With LDA, we obtain for substitutional tungsten on the hafnium site in epsilon-hafnium dihydride (site fraction 1/16) a density of states within about 0.4 eV of the Fermi level of 0.262 states/eV per atom. Calculations on TiMoSe4 [No. 187] with GFN1-xTB (tight binding) (remark: doubtful: it relaxed to a cell whose proportions differ from the given one's by over 8%) yield a density of states within about 0.4 eV of the Fermi level of 0.646 states/eV per atom. Calculations on neutral antisite silicon on the carbon sublattice (next to 3 Si and 1 Ta) in TaSiC2 [No. 186] (periodic cell with 32 atoms) with revPBE yield a density of states within about 0.4 eV of the Fermi level of 0.320 states/eV per atom. Calculations on substitutional lead on the titanium site in ZrTi2N3 [No. 139] (site fraction 1/10) with r2SCAN yield a density of states within about 0.4 eV of the Fermi level of 0.364 states/eV per atom. With r2SCAN, we obtain for MnCoNi6 [P4/mmm] a density of states within about 0.4 eV of the Fermi level of 0.838 states/eV per atom, a spin polarisation near the Fermi level of -64.20 % and a largest spin moment on one atom of 3.628 μB. Calculations on a neutral vacancy on the molybdenum sublattice in WTiMo2Te8 [No. 8] (periodic cell with 24 atoms) with rVV10 yield a density of states within about 0.4 eV of the Fermi level of 0.650 states/eV per atom. With PBEsol, we obtain for neutral antisite iron on the aluminum sublattice (14-fold site) in YFe4Al8 [No. 139] (periodic cell with 26 atoms) a density of states within about 0.4 eV of the Fermi level of 0.635 states/eV per atom, a spin polarisation near the Fermi level of -28.00 %, a net spin moment of the cell of 13.24 μB and a largest spin moment on one atom of 2.360 μB. Calculations on ZrTiGe2Si2 [No. 5] with PBEsol yield a density of states within about 0.4 eV of the Fermi level of 0.341 states/eV per atom. With PBE, we obtain for neutral antisite platinum on the titanium sublattice (site 2 of 4) in TiPtSi2 [No. 6] (periodic cell with 32 atoms) a density of states within about 0.4 eV of the Fermi level of 0.543 states/eV per atom. Calculations on neutral antisite tungsten on the silicon sublattice (site 2 of 3) in HfWSn2Si4O16 [No. 115] (periodic cell with 24 atoms) with PBEsol yield a density of states within about 0.4 eV of the Fermi level of 0.229 states/eV per atom. With PBEsol, we obtain for GeSi4C [P3m1] (under -2% of biaxial strain in the (0001) plane (on the ordered crystal's own axes)) a density of states within about 0.4 eV of the Fermi level of 0.162 states/eV per atom. With PBEsol, we obtain for a neutral Co vacancy in HfCo4Al8 [C2/m] (26-atom cell) a density of states within about 0.4 eV of the Fermi level of 0.576 states/eV per atom.